Calculated properties

formula, symmetry, functional, enthalpy of formation [eV per atom]
quadruple perovskite CaCu3Fe4O12, "Im-3, No. 204", r2SCAN+U, -1.45
tetragonal HgCdSiTe4, "I-4, No. 82", DFT-r2SCAN, -0.26
tetragonal KH4F5, "I-42m, No. 121", DFT-PBE, -1.88
tetragonal AgLuF4 (silver lutetium fluoride), "I4_1/amd, No. 141", r2SCAN+rVV10, -3.30